{"formula": "a-InGaZnO (In:Ga:Zn = 1:3:6)", "case": "O atom (bonded to 2 Ga and 1 Zn; 2.63 Å from the defect) at an O vacancy holding one H (charge -1; as H on metal; the missing O was bonded to 2 Ga and 2 Zn; nearest metals Ga at 1.8 Å, Ga at 2.2 Å, Zn at 2.4 Å, Zn at 2.6 Å and Zn at 2.9 Å)", "xc": "DFT-r2SCAN", "remark": "not checked against measurements; a learned potential made the glass; metals trap two of the electrons, and in HSE06 such forms are almost never as stable as charge +1; without the cell's charged background, about 0.2 eV higher per unit of positive charge; with the core hole its sign may differ", "ΔEB(O 1s, initial state) with respect to the pristine-film O average [eV]": 0.22, "initial-state chemical shift of the O 1s XPS binding energy from the same atom's defect-free value [eV]": 0.25}
{"formula": "InGaZnO4 in the amorphous phase", "case": "O atom (bonded to 1 In, 1 Ga and 2 Zn; 3.82 Å from the defect) at interstitial H (charge -1; as H on metal; nearest metals In at 1.9 Å, Ga at 2.0 Å, Zn at 2.6 Å, Ga at 3.1 Å and Zn at 3.4 Å)", "xc": "DFT-r2SCAN", "remark": "not checked against measurements; a learned potential made the glass; usually not the lowest form at this charge; without the cell's charged background, about 0.2 eV higher per unit of positive charge; with the core hole its sign may differ", "ΔEB(O 1s, initial state) with respect to the pristine-film O average [eV]": -0.39, "initial-state chemical shift of the O 1s XPS binding energy from the same atom's defect-free value [eV]": -0.11}
{"formula": "Ga2O3 in the amorphous phase", "case": "O atom (bonded to 3 Ga; 3.48 Å from the defect) at interstitial H (charge -1; as H on metal; nearest metals Ga at 1.6 Å, Ga at 2.5 Å, Ga at 2.6 Å, Ga at 2.8 Å and Ga at 3.7 Å)", "xc": "DFT-r2SCAN", "remark": "not checked against measurements; a learned potential made the glass; usually not the lowest form at this charge; includes a lasting rearrangement of the glass; without the cell's charged background, about 0.2 eV higher per unit of positive charge; with the core hole its sign may differ", "ΔEB(O 1s, initial state) with respect to the pristine-film O average [eV]": -0.06, "initial-state chemical shift of the O 1s XPS binding energy from the same atom's defect-free value [eV]": -0.48}
{"formula": "a-InGaZnO (In:Ga:Zn = 2:2:1)", "case": "O atom (bonded to 1 In and 2 Ga; 3.78 Å from the defect) at interstitial H (charge -1; as H on metal; nearest metals In at 2.0 Å, Ga at 2.1 Å, In at 2.2 Å, Ga at 2.6 Å and Ga at 3.0 Å)", "xc": "DFT-r2SCAN", "remark": "not checked against measurements; a learned potential made the glass; usually not the lowest form at this charge; without the cell's charged background, about 0.2 eV higher per unit of positive charge; with the core hole its sign may differ", "ΔEB(O 1s, initial state) with respect to the pristine-film O average [eV]": -0.47, "initial-state chemical shift of the O 1s XPS binding energy from the same atom's defect-free value [eV]": -0.10}
{"formula": "a-InGaZnO (In:Ga:Zn = 1:1:2)", "case": "O atom (bonded to 1 In, 1 Ga and 1 Zn; 2.86 Å from the defect) at an O vacancy holding one H (charge +1; as H on metal; the missing O was bonded to 2 Ga and 1 Zn; nearest metals Ga at 1.7 Å, Ga at 1.9 Å, Zn at 2.0 Å, In at 3.2 Å and Zn at 3.4 Å)", "xc": "DFT-r2SCAN", "remark": "not checked against measurements; a learned potential made the glass; without the cell's charged background, about 0.2 eV higher per unit of positive charge; with the core hole its sign may differ", "ΔEB(O 1s, initial state) with respect to the pristine-film O average [eV]": -0.13, "initial-state chemical shift of the O 1s XPS binding energy from the same atom's defect-free value [eV]": 0.21}
{"formula": "amorphous In-Ga-Zn oxide (In:Ga:Zn = 3:1:2)", "case": "O atom (bonded to 2 In and 1 Ga; 3.01 Å from the defect) at an O vacancy (charge +2; the missing O was bonded to 3 In; nearest metals In at 2.1 Å, In at 2.2 Å, In at 2.6 Å, In at 2.7 Å and Zn at 3.6 Å)", "xc": "DFT-r2SCAN", "remark": "not checked against measurements; a learned potential made the glass; without the cell's charged background, about 0.2 eV higher per unit of positive charge; with the core hole its sign may differ", "ΔEB(O 1s, initial state) with respect to the pristine-film O average [eV]": -0.07, "initial-state chemical shift of the O 1s XPS binding energy from the same atom's defect-free value [eV]": 0.05}
{"formula": "a-InGaZnO (In:Ga:Zn = 2:3:1)", "case": "O atom (bonded to 1 In, 1 Ga and 1 Zn; to 1 In and 2 Ga without the defect; 1.71 Å from the defect) at interstitial H (charge +1; as a hydroxyl; nearest metals Ga at 2.4 Å, In at 2.6 Å, In at 2.9 Å, Zn at 3.0 Å and Ga at 3.1 Å)", "xc": "DFT-r2SCAN", "remark": "not checked against measurements; a learned potential made the glass; includes a lasting rearrangement of the glass; without the cell's charged background, about 0.2 eV higher per unit of positive charge; with the core hole its sign may differ", "ΔEB(O 1s, initial state) with respect to the pristine-film O average [eV]": -0.38, "initial-state chemical shift of the O 1s XPS binding energy from the same atom's defect-free value [eV]": -0.47}
{"formula": "amorphous Ga-Zn mixed oxide with a molar Ga-to-Zn ratio of 5:1", "case": "O atom (bonded to 3 Ga; 2.16 Å from the defect) at interstitial H (charge -1; as a hydroxyl; nearest metals Ga at 2.3 Å, Zn at 2.4 Å, Ga at 2.5 Å, Ga at 2.6 Å and Ga at 2.7 Å)", "xc": "DFT-r2SCAN", "remark": "not checked against measurements; a learned potential made the glass; metals trap two of the electrons, and in HSE06 such forms are almost never as stable as charge +1; includes a lasting rearrangement of the glass; without the cell's charged background, about 0.2 eV higher per unit of positive charge; with the core hole its sign may differ", "ΔEB(O 1s, initial state) with respect to the pristine-film O average [eV]": 0.64, "initial-state chemical shift of the O 1s XPS binding energy from the same atom's defect-free value [eV]": -0.18}
{"formula": "amorphous In-Zn mixed oxide with a molar In-to-Zn ratio of 1:1", "case": "O atom (bonded to 4 In; 3.47 Å from the defect) at an O vacancy (charge 0; the missing O was bonded to 3 In; nearest metals In at 1.8 Å, In at 1.9 Å, In at 2.7 Å, Zn at 3.0 Å and Zn at 3.3 Å)", "xc": "DFT-r2SCAN", "remark": "not checked against measurements; a learned potential made the glass; with the core hole its sign may differ", "ΔEB(O 1s, initial state) with respect to the pristine-film O average [eV]": 0.74, "initial-state chemical shift of the O 1s XPS binding energy from the same atom's defect-free value [eV]": 0.10}
{"formula": "amorphous In-Ga oxide (In:Ga = 1:5)", "case": "O atom (bonded to 1 In and 2 Ga; 3.71 Å from the defect) at an O vacancy (charge +2; the missing O was bonded to 1 In and 3 Ga; nearest metals In at 2.0 Å, Ga at 2.2 Å, Ga at 2.4 Å, Ga at 2.8 Å and Ga at 3.3 Å)", "xc": "DFT-r2SCAN", "remark": "not checked against measurements; a learned potential made the glass; includes a lasting rearrangement of the glass; without the cell's charged background, about 0.2 eV higher per unit of positive charge; with the core hole its sign may differ", "ΔEB(O 1s, initial state) with respect to the pristine-film O average [eV]": 1.06, "initial-state chemical shift of the O 1s XPS binding energy from the same atom's defect-free value [eV]": 0.44}
{"formula": "a-InGaZnO (In:Ga:Zn = 10:1:1)", "case": "O atom (bonded to 3 In and 1 Zn; 3.07 Å from the defect) at an O vacancy holding one H (charge +1; as H on metal; the missing O was bonded to 4 In; nearest metals In at 2.0 Å, In at 2.3 Å, In at 2.6 Å, In at 2.7 Å and Ga at 3.4 Å)", "xc": "DFT-r2SCAN", "remark": "not checked against measurements; a learned potential made the glass; without the cell's charged background, about 0.2 eV higher per unit of positive charge; with the core hole its sign may differ", "ΔEB(O 1s, initial state) with respect to the pristine-film O average [eV]": -0.17, "initial-state chemical shift of the O 1s XPS binding energy from the same atom's defect-free value [eV]": 0.06}
{"formula": "amorphous In-Zn mixed oxide with a molar In-to-Zn ratio of 1:5", "case": "O atom (neighbours Zn at 1.89 Å (which has 3 O), Zn at 1.94 Å (3 O), Zn at 1.99 Å (4 O), In at 2.23 Å (6 O); 3.45 Å from the defect) at an O vacancy (charge +2; the missing O was bonded to 4 Zn; nearest metals Zn at 2.1 Å, Zn at 2.5 Å, Zn at 2.6 Å, Zn at 2.7 Å and Zn at 3.7 Å)", "xc": "DFT-r2SCAN", "remark": "not checked against measurements; a learned potential made the glass; includes a lasting rearrangement of the glass; without the cell's charged background, about 0.2 eV higher per unit of positive charge; with the core hole its sign may differ", "ΔEB(O 1s, initial state) with respect to the pristine-film O average [eV]": 0.63, "initial-state chemical shift of the O 1s XPS binding energy from the same atom's defect-free value [eV]": 0.62}